ordered Hf₀.₂₅Ti₀.₇₅Si₀.₇₅Ge₀.₂₅ (space group Pm, #6), (010) in-plane biaxial strain of +3.6% by rSCAN → density of states N(E) averaged over approximately EF ± 0.2 eV 0.321 states/eV per atom, energy difference ΔE with respect to the unstrained lattice 31.52 meV/atom, ⟨σ∥⟩ (tension positive) 8.616 GPa
fcc Pt by PW91 → density of states N(E) averaged over approximately EF ± 0.2 eV 1.848 states/eV per atom, mean Fermi velocity ⟨vF⟩ 4.112 10⁵ m/s